First-principles data

With PBEsol, we obtain for the (1 0 1) surface of tetragonal platinum(II) sulfide (15.1 Å film) an E$_{vac}$ − E$_{CBM}$ of 5.01 eV.
Calculations on the (0 0 1) surface of B1 zinc oxide (4.3 Å film) with HSEsol yield an E$_{vac}$ − E$_{CBM}$ of 3.88 eV. As measured, ZnO (P63mc) has an electron affinity of 4.17 eV.
Calculations on the (10-10) surface of wurtzite lithium bromide (space group P6$_3$mc, #186) (14.3 Å film) with PBEsol yield an E$_{vac}$ − E$_{CBM}$ of 2.26 eV.
Calculations on a (110)-oriented slab of CsCl (cesium chloride) (about 8 Å thick, with Rb for the outermost Cs) with r2SCAN yield an E$_{vac}$ − E$_{CBM}$ of 0.78 eV.
With rev-vdW-DF2, we obtain for an ultrathin sheet of monoclinic Hf$_3$TiS$_8$ (space group P2/m, #10) (1 layer) an E$_{vac}$ − E$_{CBM}$ of 5.77 eV.
With PBEsol, we obtain for AlAs6Ga4In(010) surface (space group #8) (18.2 Å film) an E$_{vac}$ − E$_{CBM}$ of 4.24 eV.
Calculations on the (0 1 0) surface of alumotantite (aluminum tantalate) (11.3 Å film) with PBE0@PBE yield an E$_{vac}$ − E$_{CBM}$ of 2.67 eV.
Calculations on the (10-10) surface of rhombohedral Na$_2$ClBr (space group R-3m, #166) (10.8 Å film) with HSE03 yield an E$_{vac}$ − E$_{CBM}$ of 2.31 eV.
With PBE, we obtain for the (010) surface of InGa3AlAs5 (space group Cm) (4.1 Å film) an E$_{vac}$ − E$_{CBM}$ of 3.65 eV.
Calculations on the (110) surface of Cs2SiF6 (space group Fm-3m) (12.5 Å film) with PBEsol yield an E$_{vac}$ − E$_{CBM}$ of 1.22 eV.
With PBEsol, we obtain for the (1 1 0) surface of tetragonal CsBrF (space group I4/mmm, #139) (6.1 Å film) an E$_{vac}$ − E$_{CBM}$ of 2.87 eV.
Calculations on the (111) surface of cubic Ag2O (space group Pn-3m) (10.9 Å film) with r2SCAN yield an E$_{vac}$ − E$_{CBM}$ of 4.52 eV.
Calculations on a sheet of BiSbSe2Te (space group R3m) (1 layer) with LDA yield an E$_{vac}$ − E$_{CBM}$ of 5.00 eV.
Calculations on the (1 1 0) surface of orthorhombic HfSnS$_4$ (space group Imma, #74) (5.2 Å film) with HSE06@PBE yield an E$_{vac}$ − E$_{CBM}$ of 4.56 eV.
Calculations on the (11-20) surface of rhombohedral Al$_2$AsSb (space group R3m, #160) (10.5 Å film) with SCAN yield an E$_{vac}$ − E$_{CBM}$ of 4.52 eV.
With LDA, we obtain for the (0 1 0) surface of orthorhombic TiSiO$_4$ (titanium orthosilicate) (space group Cmmm, #65) (6.4 Å film) an E$_{vac}$ − E$_{CBM}$ of 6.94 eV.
Calculations on the (110) surface of orthorhombic tridymite (SiO2) (space group C2221) (4.4 Å film) with WC yield an E$_{vac}$ − E$_{CBM}$ of 2.88 eV. Experiment gives SiO2 (amorphous) an electron affinity of 0.9 eV (300 K, approximate).
With PBE, we obtain for the (11-20) surface of In2NP (space group P3m1) (9.5 Å film) an E$_{vac}$ − E$_{CBM}$ of 4.58 eV.
Calculations on the (11-20) surface of trigonal MgGeN$_2$ (magnesium germanium nitride) (space group P3m1, #156) (6.4 Å film) with PBEsol yield an E$_{vac}$ − E$_{CBM}$ of 3.97 eV.
Calculations on an ultrathin sheet of Bi$_2$Sb$_2$SeTe$_2$S$_3$ with r2SCAN+D3(BJ) (remark: doubtful) yield an E$_{vac}$ − E$_{CBM}$ of 4.92 eV.
Calculations on the (1 1 0) surface of galena (lead sulfide) (8.3 Å film) with PBEsol yield an E$_{vac}$ − E$_{CBM}$ of 3.39 eV. When PbS (Fm-3m) is measured, the electron affinity is 4.6 eV (300 K).
With PBEsol, we obtain for the (100) surface of HfO2 (space group Pca21) (10.4 Å film) an E$_{vac}$ − E$_{CBM}$ of 3.00 eV. Experimentally, HfO2 (phase not stated) has an electron affinity of 2.7 eV.
Calculations on an ultrathin sheet of hexagonal InGaSe$_2$ (space group P6$_3$mc, #186) (2 layers) with HSE06@PBE (remark: doubtful) yield an E$_{vac}$ − E$_{CBM}$ of 4.43 eV.
Calculations on the (11-20) surface of Al2CO (space group P-6m2) (8.6 Å film) with HSEsol yield an E$_{vac}$ − E$_{CBM}$ of 2.52 eV.
With PBE+D3(BJ), we obtain for an ultrathin sheet of hexagonal PbZnTe$_2$ (space group P6$_3$mc, #186) (3 layers) (remark: doubtful) an E$_{vac}$ − E$_{CBM}$ of 4.11 eV.
Calculations on the (1 1 0) surface of tetragonal germanium disulfide (space group I-42d, #122) (11.8 Å film) with PBEsol yield an E$_{vac}$ − E$_{CBM}$ of 4.61 eV.
Calculations on an ultrathin sheet of orthorhombic InI (indium(I) iodide) (space group Cmcm, #63) (2 layers) with rev-vdW-DF2 yield an E$_{vac}$ − E$_{CBM}$ of 3.22 eV.
Calculations on a (001)-oriented slab of ZrO$_2$ (zirconia) (about 8 Å thick, with Sn for the outermost Zr) with PBEsol yield an E$_{vac}$ − E$_{CBM}$ of 4.56 eV.
With PBE, we obtain for the (1 1 0) surface of β-gallium oxide (space group C2/m, #12) (12.0 Å film) (remark: doubtful: the cells may differ in a second way, such as a distortion that only some of them made, so their differences needn't come from the stated change) an E$_{vac}$ − E$_{CBM}$ of 4.99 eV. When Ga2O3 (C2/m) is measured, the electron affinity is 4 eV (approximate).
Calculations on the (1 1 1) surface of cubic barium chloride (space group Fm-3m, #225) (17.1 Å film) with r2SCAN yield an E$_{vac}$ − E$_{CBM}$ of 1.35 eV.
With r2SCAN+rVV10, we obtain for the (10-10) surface of wurtzite silicon carbide (10.7 Å film, hydrogen-capped) an E$_{vac}$ − E$_{CBM}$ of 2.04 eV.
With HSE06, we obtain for the (10-10) surface of hexagonal Hg$_2$SSe (space group P6$_3$mc, #186) (3.8 Å film) an E$_{vac}$ − E$_{CBM}$ of 4.60 eV.